Computed values

At the DFT-HSE06 level, As on O's site in ceria (CeO2) [Fm-3m] (remark: r2SCAN misplaces the host's 4f levels; a lower state may be missing; the host's gap may be too narrow; not checked against measurements) shows a (3+/1+) CTL above the VBM of 2.87 eV and a (3+/1+) CTL below the CBM of 0.76 eV.
At the HISS level, Pt on Si's site in alpha-quartz SiO2 [P3221] (net spin 1 μB at charge -3 and 0 μB at charge -4) (remark: one charge is never the lowest (negative U); an unsure charge correction; this method missed its lab check) shows a (3-/4-) CTL above the VBM of 7.97 eV and a (3-/4-) CTL below the CBM of 1.00 eV.
According to dielectric-dependent range-separated hybrid r²SCAN, an adatom of Ti on free-standing monolayer 2H-WS2 (remark: the same atoms are lower as another defect; a charge is only barely stable; such values missed their lab check) has a (0/1-) CTL above the VBM of 2.88 eV, a (0/1-) CTL below the CBM of 0.05 eV and an ε(0/-1) − E_vac of -3.56 eV.
According to DFT-HSE06, Al-for-S substitution in a freestanding 2H-phase MoS2 monolayer (remark: such values missed their lab check) has a (1-/2-) CTL above the VBM of 2.68 eV, a (1-/2-) CTL below the CBM of -0.46 eV and an ε(-1/-2) − E_vac of -3.70 eV.
At the HSE06 + a hydrogenic model with r²SCAN's band mass level, titanium at an interstitial site in FeSi-type ruthenium monosilicide (remark: an unsure finite-size correction; a lower state may be missing; spin-orbit coupling matters here, and is left out; less sure for a partly filled d or f shell; a level near a band edge may be too shallow; this method missed its lab check) shows a (1+/0) CTL above the VBM of 0.74 eV and a (1+/0) CTL below the CBM of 0.01 eV.
According to DD-RSH-CAM, sulfur at the fluorine position in rhombohedral yttrium oxyfluoride (remark: the host's gap may be too wide; this method missed its lab check) has a (1+/1-) CTL above the VBM of 3.64 eV and a (1+/1-) CTL below the CBM of 4.88 eV.
At the DFT-HSE06 level, interstitial silicon in 3C-silicon carbide [F-43m, cubic] (lowest-energy configuration for each charge state) (remark: the spin is unsure; not checked against measurements) shows a (3+/2+) CTL above the VBM of 1.84 eV, a pressure coefficient of ε(+3/+2) − EV of -3 meV/GPa and a pressure coefficient of the energy separation from the (+3/+2) level up to the CBM of 1 meV/GPa.
At the r²SCAN with HSE06 band edges level, tungsten at the hafnium position in polar orthorhombic hafnium oxide [Pca2_1, orthorhombic] (remark: spin-orbit coupling matters here, and is left out; less sure for a partly filled d or f shell; a charge may not be stable; the host's gap may be too narrow) shows a (1-/2-) CTL above the VBM of 5.00 eV, a (1-/2-) CTL below the CBM of 1.08 eV, a (2-/3-) CTL above the VBM of 5.03 eV and a (2-/3-) CTL below the CBM of 1.05 eV.
At the DD-r²SCAN level, interstitial oxygen complexed with silicon at the gallium position in monoclinic gallium oxide (lowest-energy configuration for each charge state) (remark: not checked against measurements) shows a (1+/1-) CTL above the VBM of 3.53 eV, a pressure coefficient of ε(+1/-1) − EV of -2 meV/GPa and a pressure coefficient of the energy separation from the (+1/-1) level up to the CBM of 47 meV/GPa.
At the r²SCAN+rVV10+SOC level, Se_Ge in free-standing puckered monolayer GeSe (remark: an unsure charge correction; such values missed their lab check) shows a (1-/2-) CTL above the VBM of 1.13 eV, a (1-/2-) CTL below the CBM of 0.43 eV and an ε(-1/-2) − E_vac of -3.84 eV.
At the DFT-HSE06 level, C on O's site next to Si on Hf's site in HfZrO4 [Pc] (an ordered alloy, in its lowest form at each charge) (remark: its two charges lie on unlike sites or axes; not checked against measurements) shows a (1+/2-) CTL above the VBM of 3.52 eV, a pressure coefficient of ε(+1/-2) − EV of 10 meV/GPa and a pressure coefficient of the energy separation from the (+1/-2) level up to the CBM of 1 meV/GPa.
At the DFT-r2SCAN level, interstitial H next to interstitial N in wurtzite AlN [P63mc] (in its lowest form at each charge) (remark: not checked against measurements) shows a (0/2-) CTL above the VBM of 3.75 eV, a pressure coefficient of ε(0/-2) − EV of 3 meV/GPa and a pressure coefficient of the energy separation from the (0/-2) level up to the CBM of 39 meV/GPa.
According to G0W0 from r²SCAN + r²SCAN relaxation energies, chlorine at the nitrogen position in ordered Ga0.125Al0.875N [Cm, monoclinic] (ordered alloy, site 4b, coordination 3 Al + 1 Ga, mean host bond length 1.90 Å) (remark: the host's gap may be too narrow; not converged with the cell's size; not checked against measurements) has a (2+/1+) CTL above the VBM of 4.63 eV and a (1+/0) CTL above the VBM of 4.81 eV.
According to DFT-HSE06, N adatom on freestanding monolayer 1T-SnS2 (remark: the same atoms are lower as another defect; such values missed their lab check) has a (1+/0) CTL above the VBM of 0.97 eV, a (1+/0) CTL below the CBM of 1.55 eV, an ε(+1/0) − E_vac of -6.47 eV, a (0/1-) CTL above the VBM of 2.07 eV, a (0/1-) CTL below the CBM of 0.46 eV and an ε(0/-1) − E_vac of -5.38 eV.
According to r²SCAN with HSE06 band edges + a hydrogenic model with r²SCAN's band mass, tantalum at an interstitial site in tetragonal rutile tin dioxide (remark: a lower state may be missing; spin-orbit coupling matters here, and is left out; less sure for a partly filled d or f shell; an unsure finite-size correction; the host's gap may be too narrow) has a (3+/2+) CTL above the VBM of 2.63 eV and a (3+/2+) CTL below the CBM of 0.22 eV.
According to r²SCAN+rVV10, Cr_Hf point defect in suspended monolayer 1T-HfS2 (remark: depends on the cell's size; the carrier is lower when delocalised; such values missed their lab check) has a (2+/1+) CTL above the VBM of -0.47 eV, a (2+/1+) CTL below the CBM of 2.09 eV and an ε(+2/+1) − E_vac of -7.18 eV.
According to DFT-r2SCAN, substitutional nitrogen complexed with substitutional boron in silicon (lowest-energy configuration for each charge state) has a (0/1-) CTL above the VBM of 0.65 eV, a pressure coefficient of ε(0/-1) − EV of -11 meV/GPa and a pressure coefficient of the energy separation from the (0/-1) level up to the CBM of -7 meV/GPa.
According to DFT-HSE06, O at an interstitial site in amorphous In-Zn oxide (In:Zn = 1:3 at. ratio) (at a site where it rests at charge 0 as a peroxide ion, with O bonded to Zn at 2.06 Å, Zn at 2.06 Å, In at 2.40 Å, and O bonded to Zn at 1.96 Å, Zn at 2.16 Å, Zn at 2.24 Å) (remark: a learned potential made the glass; not checked against measurements, and a related check on crystals missed; one site in one model; includes a lasting rearrangement of the glass) has a (0/2-) CTL above the VBM of 1.47 eV.
At the DD-RSH-CAM level, interstitial As in 2H-WSe2 [P63/mmc] (remark: a lower state may be missing; may be too deep; this method missed its lab check) shows a (0/1-) CTL above the VBM of 0.52 eV and a (0/1-) CTL below the CBM of 0.99 eV.
At the DFT-HSE06 level, molybdenum at the aluminum position in alpha-aluminum fluoride (remark: less sure for a partly filled d or f shell; the host's gap may be too narrow) shows a (2+/1+) CTL above the VBM of 2.29 eV, a (2+/1+) CTL below the CBM of 8.25 eV, a (1+/0) CTL above the VBM of 4.50 eV, a (1+/0) CTL below the CBM of 6.04 eV, a (0/1-) CTL above the VBM of 9.42 eV and a (0/1-) CTL below the CBM of 1.11 eV.
According to r²SCAN+rVV10 with HSE06 band edges, boron at the tellurium position in zinc telluride (remark: spin-orbit coupling matters here, and is left out) has a (1-/2-) CTL above the VBM of 1.02 eV and a (1-/2-) CTL below the CBM of 1.31 eV.
At the r²SCAN+rVV10+SOC level, H_S point defect in suspended monolayer 1T-PtS2 (remark: such values missed their lab check) shows a (1+/0) CTL above the VBM of 0.57 eV, a (1+/0) CTL below the CBM of 1.44 eV and an ε(+1/0) − E_vac of -6.03 eV.
At the DFT-HSE06 level, erbium at the silicon position in α-silicon nitride [P31c, trigonal] (Wyckoff position 6c, coordinated by 4 N at an average distance of 1.74 Å) (remark: the host's gap may be too narrow; not checked against measurements; 4f levels left out) shows a (1+/1-) CTL above the VBM of 1.57 eV and a (1+/1-) CTL below the CBM of 4.56 eV.
According to HSE06 + a hydrogenic model with r²SCAN's band mass, boron at an interstitial site in cubic cadmium sulfide [F-43m, cubic] (remark: a lower state may be missing; this method missed its lab check) has a (1+/0) CTL above the VBM of 2.08 eV and a (1+/0) CTL below the CBM of 0.03 eV.